Computed values

shorted MIM capacitor with a monoclinic (P21/c) HfO2(001) dielectric and Mo(110) electrodes, 8 cation planes thick, clamped to the polar phase's lattice, twofold axis a along the polar phase's long axis, bcc Mo strained to fit the film, abrupt single-domain model by TASK on r2SCAN+rVV10 geometries (remark: the same calculation in HSE06 missed its lab check) => (φn,top + φn,bottom)/2 1.75 eV, hole barrier height averaged over both interfaces 3.73 eV
O2 interstitial in amorphous In-Zn oxide with a cation ratio of In:Zn = 5:1, at a site beside a void where it rests at charge 0 as a triplet O2 molecule, with O bonded to In at 2.65 Å, and O bonded to In at 2.54 Å by DD-PBE0 (remark: a learned potential made the glass; not checked against measurements, and a related check on crystals missed; one site in one model) => correlation energy U including structural relaxation 1.09 eV
sinoite (disilicon dinitride oxide), O_N, charge 0, spin 1/2, about C1 symmetry, nucleus: O with 2 Si at 1.62 Å, 3.78 Å from the atom with the most spin by HSE (remark: this charge is never the stable one) => a_iso(¹⁷O) -2.65 MHz, ¹⁷O axial hyperfine parameter b with A∥ = a + 2b -0.20 MHz, ¹⁷O quadrupole coupling constant -5.25 MHz, quadrupolar asymmetry parameter ηQ 0.06, Voronoi spin population of the atom 0.002 electrons
an isolated pair of neutral P and Tc atoms, lowest electronic state found, classical scattering by the repulsive part of the potential, by centre-of-mass energy by scalar-relativistic r2SCAN (remark: not checked against measurements) => diffusion cross section at 100 eV 3.69 Å², diffusion cross section at 300 eV 2.30 Å², diffusion cross section at 1000 eV 1.15 Å², diffusion cross section at 3000 eV 0.554 Å²